Computed values

gas-phase pre-insertion complex of SiH(CH3)3 and SiHCl leading to CH3Si(CH3)2SiH2Cl, singlet spin state
functional: PW6B95-D3(BJ)//ωB97X-D3(BJ)
remark: not checked against measurements
enthalpy at 298 K relative to the separated reactants: -49.1 kJ/mol

prereaction complex for the ligand exchange ScBr3(g) + SiH2Cl2(g) → ScBr2Cl(g) + SiH2BrCl(g), singlet spin state
functional: ωB97M-V//ωB97X-D3(BJ)
remark: not checked against measurements
enthalpy at 298 K relative to the separated reactants: -67.8 kJ/mol

product complex that precedes separation into Mo(NH2)F5 and SiF(NH2)3 in the vapor-phase MoF6 + Si(NH2)4 reaction, singlet; second reactant: a molecular model of an amino group; surface modeled: silicon nitride
functional: PBE0-D3(BJ)//ωB97X-D3(BJ)
remark: not checked against measurements
enthalpy at 298 K relative to the separated reactants: -112.4 kJ/mol

post-reaction complex for the gas-phase ligand metathesis MoCl4 + SiH2I2 → MoCl3I + SiH2ClI, multiplicity = 3
functional: r2SCAN-D4//ωB97X-D3(BJ)
remark: not checked against measurements
enthalpy at 298 K relative to the separated reactants: -24.4 kJ/mol

intermediate complex in the ligand exchange AlCl3 + AlI3 → AlCl2I + AlClI2 in the gas phase, singlet state, after bond formation but before bond cleavage
functional: r2SCAN-D4//ωB97X-D3(BJ)
remark: not checked against measurements
enthalpy at 298 K relative to the separated reactants: -108.9 kJ/mol

post-reaction complex for the gas-phase ligand metathesis MoOF4 + AlH3 → MoH(O)F3 + AlH2F, singlet spin state
functional: PW6B95-D3(BJ)//ωB97X-D3(BJ) (ωB97X-V for some structures)
remark: not checked against measurements
enthalpy at 298 K relative to the separated reactants: -242.8 kJ/mol

reactant complex of the gas-phase ligand exchange MoO2(acac)2 + AlH3 → MoH(O)2(acac) + AlH2(acac), singlet; acac: acetylacetonate
functional: ωB97M-V//ωB97X-D3(BJ) (ωB97X-V for some structures)
remark: not checked against measurements
enthalpy at 298 K relative to the separated reactants: -113.4 kJ/mol

reactant complex of the gas-phase abstraction Ru(CH2CHCHCH2)(PhEt) + H → Ru(cyclo[C(CH2CH2)CHCHCHCHCH])(CH2CHCHCH2) + H2, doublet; PhEt: ethylbenzene
functional: PBE0-D3(BJ)//ωB97X-D3(BJ)
remark: not checked against measurements
enthalpy at 298 K relative to the separated reactants: -80.8 kJ/mol

reactant complex (RC) of the protolysis RhCl(PF3)2(g) + CH3OH(g) → Rh(CH3O)(PF3)2(g) + HCl(g), singlet spin state
functional: PBE0-D3(BJ)//ωB97X-D3(BJ)
remark: not checked against measurements
enthalpy at 298 K relative to the separated reactants: -108.2 kJ/mol

product complex of the gas-phase silylation Al(CH3CH(CH3)O)(CH3)2 + Si2H6 → Al(SiH3)(CH3)2 + SiH3OCH(CH3)2, singlet spin state
functional: PBE0-D3(BJ)//ωB97X-D3(BJ)
remark: not checked against measurements
enthalpy at 298 K relative to the separated reactants: -31.5 kJ/mol

intermediate of the gas-phase ligand exchange Rh(MeCp)(chd) + AlH3 → RhH(chd) + AlH2(MeCp), singlet, with both the old and the new bonds; chd: 1,3-cyclohexadiene
functional: PW6B95-D3(BJ)//ωB97X-D3(BJ)
remark: not checked against measurements
enthalpy at 298 K relative to the separated reactants: -76.8 kJ/mol

reactant-side complex on the gas-phase pathway from MoF6 + cyclo[NHSiH2NHSiH2] to Mo(NHSiH2NHSiH2F)F5, singlet; second reactant: a molecular model of a silazane ring of two Si; surface modeled: silicon nitride
functional: PBE0-D3(BJ)//ωB97X-D3(BJ)
remark: not checked against measurements; a structure keeps a stray imaginary mode
enthalpy at 298 K relative to the separated reactants: -30.6 kJ/mol

the reactant complex of the gas-phase abstraction RhCl3 + SiH3 → RhCl2 + SiH3Cl, doublet
functional: r2SCAN-D4//ωB97X-D3(BJ)
remark: not checked against measurements; a ground state's spin is unsure
enthalpy at 298 K relative to the separated reactants: -278.2 kJ/mol

product complex in the WF5 + SiCl3F abstraction channel of the gas-phase WF6 + SiCl3 reaction, total electron spin 1/2
functional: PW6B95-D3(BJ)//ωB97X-D3(BJ)
remark: not checked against measurements; strong spin-orbit coupling is left out
enthalpy at 298 K relative to the separated reactants: -176.1 kJ/mol

reactant complex of the gas-phase ligand exchange Pt(CH3)3Cp + AlH3 → PtH(CH3)2Cp + AlH2(CH3), singlet spin state
functional: ωB97M-V//ωB97X-D3(BJ)
remark: not checked against measurements
enthalpy at 298 K relative to the separated reactants: -65.6 kJ/mol

reactant-side complex on the gas-phase pathway from Si(OCH3)3(CH2CH2CH3) + cyclo[OSiH2OSiH2OSiH2OSiH2] to Si(OCH3)2(CH2CH2CH3)(OSiH2OSiH2OSiH2OSiH2OCH3), singlet; second reactant: a molecular model of a siloxane ring of four Si; surface modeled: silica
functional: PW6B95-D3(BJ)//ωB97X-D3(BJ)
remark: not checked against measurements
enthalpy at 298 K relative to the separated reactants: -49.5 kJ/mol